Calculated properties

formula & symmetry & system & method & formation energy [eV] \\
\hline
hexagonal BN & - & neutral B vacancy (VB), μ_B at the B-rich limit & r2SCAN+rVV10 & 10.1 \\
Zn$_{8}$GaGe$_{7}$N$_{16}$ & P1, No. 1 & neutral N vacancy (VN), μ_N at the N-rich limit & r2SCAN & 0.3 \\
Zr$_{5}$Ni$_{2}$Pt$_{3}$In$_{3}$Sb$_{2}$ & C2, No. 5 & neutral In vacancy (VIn), μ_In at the In-rich limit & r2SCAN & 3.1 \\
Zr$_{11}$SnN$_{16}$ & Pm, No. 6 & neutral N vacancy (VN), μ_N at the N-rich limit & r2SCAN & 1.9 \\
YZn$_{3}$AlTi$_{3}$O$_{12}$ & R$\bar{3}$, No. 148 & neutral O vacancy (VO), μ_O at the O-rich limit & r2SCAN & 5.5 \\
Lu$_{2}$Zr$_{3}$S$_{9}$ & R$\bar{3}$m, No. 166 & neutral S vacancy (VS), μ_S at the S-rich limit & r2SCAN+rVV10 & 4.2 \\
ScW$_{2}$N$_{4}$ & Pnnm, No. 58 & neutral N vacancy (VN), μ_N at the N-rich limit & r2SCAN & 1.5 \\
Zr$_{6}$CN & P$\bar{3}$1c, No. 163 & neutral N vacancy (VN), μ_N at the N-rich limit & r2SCAN & 4.3 \\